an isolated slab with 6 metal-atom layers built from bulk P21/c ZrO2 in the (001) orientation (p(2×1), clean surfaces, 1 Ce on Zr sites per 54 Å², dopants in the central layers) was studied in PBEsol on r2SCAN+rVV10 geometries (remark: not checked against measurements), where its solution energy (taking up fluorite CeO2 and giving off monoclinic ZrO2) equals 0.534 eV per Ce and its magnitude of the change on doping in the vacuum-level step equals 0.07 eV.